Computed values

Within PET-MAD-S 1.6 (machine-learned potential), BiCa₄OP (space group I4mm) is found to have a frequency of the lowest Γ-point optical mode (negative values denote imaginary frequencies) of 81.25 cm-1.
Si4C3Ge (space group P3m1) (at 4.5 GPa) was studied in PBE, where its calculated E_g equals 0.00 eV.
CrMoO6 (space group P4mm) was studied in LDA (remark: doubtful: it relaxed to a cell whose proportions differ from the given one's by over 8%), where its cell volume per atom equals 12.8 Å3/atom.
Within PBEsol, AgAsPb (space group P4₂/mmc) is found to have a cell volume per atom of 27.3 Å3/atom.